DFT results

We ran r2SCAN meta-GGA on the Ti-Ag compound Ti2Ag in No. 139 and found that its (ρλ)_ab is 18.15 10⁻¹⁶ Ω m² and its c-axis resistivity–mean free path product is 10.75 10⁻¹⁶ Ω m².

When Ru3Pt in P-6m2 (on the lattice of Ru3Cu) is calculated with DFT (PBEsol), the (ρλ)_ab is 5.038 10⁻¹⁶ Ω m² and the c-axis resistivity–mean free path product is 10.31 10⁻¹⁶ Ω m².

When the Ni-Ru compound NiRu in No. 166 is calculated with DFT (PBEsol), the (ρλ)_ab is 4.476 10⁻¹⁶ Ω m² and the c-axis resistivity–mean free path product is 4.888 10⁻¹⁶ Ω m².

We ran r2SCAN meta-GGA on fcc Au (+2% biaxial strain in the (001) plane) and found that its (ρλ)_ab is 8.500 10⁻¹⁶ Ω m², its c-axis resistivity–mean free path product is 8.695 10⁻¹⁶ Ω m² and its direction-averaged in-plane stress σip (positive for tension) is 0.426 GPa.

We ran DFT (PBEsol) on CsCl-type MgLa (+2% uniaxial strain along [001], other dimensions held) and found that its (ρλ)_ab is 14.73 10⁻¹⁶ Ω m², its c-axis resistivity–mean free path product is 14.64 10⁻¹⁶ Ω m², its elastic strain energy is 1.834 meV per atom and its σ_uniaxial (tensile > 0) is 0.908 GPa.

We ran DFT (PBEsol) on Zr2VCN2 in P-3m1 (remark: doubtful) and found that its (ρλ)_ab is 12.27 10⁻¹⁶ Ω m², its c-axis resistivity–mean free path product is 18.20 10⁻¹⁶ Ω m², its polycrystalline Poisson's ratio ν (Hill average) is 0.237, its polycrystalline longitudinal sound velocity is 8.510 km s⁻¹, its vt (polycrystal) is 4.997 km s⁻¹ and its elastic-constant Debye temperature TD is 742.6 K.

We ran DFT (PBEsol) on delta-TiH2 (-4.5% biaxial strain in the (001) plane, other dimensions held) and found that its (ρλ)_ab is 11.87 10⁻¹⁶ Ω m², its c-axis resistivity–mean free path product is 12.63 10⁻¹⁶ Ω m², its elastic strain energy is 27.82 meV per atom and its direction-averaged in-plane stress σip (positive for tension) is -15.94 GPa.

When hcp Sc in P63/mmc is calculated with DFT-LDA, the (ρλ)_ab is 13.35 10⁻¹⁶ Ω m² and the c-axis resistivity–mean free path product is 5.041 10⁻¹⁶ Ω m².

We ran DFT (PBE) on In in I4/mmm and found that its (ρλ)_ab is 7.337 10⁻¹⁶ Ω m² and its c-axis resistivity–mean free path product is 7.877 10⁻¹⁶ Ω m².

When the Ta-Nb-Mo compound TaNbMo in No. 107 is calculated with DFT (PBEsol), the (ρλ)_ab is 5.619 10⁻¹⁶ Ω m² and the c-axis resistivity–mean free path product is 9.171 10⁻¹⁶ Ω m².

When the tantalum tungsten silicide TaWSi in No. 156 (on the lattice of TaNbSi) is calculated with r2SCAN meta-GGA, the (ρλ)_ab is 10.84 10⁻¹⁶ Ω m² and the c-axis resistivity–mean free path product is 10.55 10⁻¹⁶ Ω m².

We ran DFT (PBEsol) on Hf2TaC3 in P-3m1 and found that its (ρλ)_ab is 13.31 10⁻¹⁶ Ω m², its c-axis resistivity–mean free path product is 13.27 10⁻¹⁶ Ω m², its polycrystalline Poisson's ratio ν (Hill average) is 0.196, its polycrystalline longitudinal sound velocity is 6.467 km s⁻¹, its vt (polycrystal) is 3.976 km s⁻¹ and its elastic-constant Debye temperature TD is 574.6 K.

We ran DFT (PBEsol) on α-Ti in P63/mmc and found that its (ρλ)_ab is 12.36 10⁻¹⁶ Ω m² and its c-axis resistivity–mean free path product is 9.866 10⁻¹⁶ Ω m².

When the Nb-Ru-Al compound NbRu3Al2 in No. 164 is calculated with DFT (PBEsol), the (ρλ)_ab is 14.77 10⁻¹⁶ Ω m², the c-axis resistivity–mean free path product is 17.37 10⁻¹⁶ Ω m², the polycrystalline Poisson's ratio ν (Hill average) is 0.292, the polycrystalline longitudinal sound velocity is 6.633 km s⁻¹, the vt (polycrystal) is 3.597 km s⁻¹ and the elastic-constant Debye temperature TD is 496.1 K.

We ran DFT (PBEsol) on the Cd-Pd compound CdPd in No. 187 and found that its (ρλ)_ab is 9.290 10⁻¹⁶ Ω m² and its c-axis resistivity–mean free path product is 11.08 10⁻¹⁶ Ω m².

We ran DFT (PBEsol) on Zr3CN2 in No. 139 and found that its (ρλ)_ab is 8.858 10⁻¹⁶ Ω m², its c-axis resistivity–mean free path product is 14.57 10⁻¹⁶ Ω m², its polycrystalline Poisson's ratio ν (Hill average) is 0.224, its polycrystalline longitudinal sound velocity is 8.276 km s⁻¹, its vt (polycrystal) is 4.934 km s⁻¹ and its elastic-constant Debye temperature TD is 708.1 K.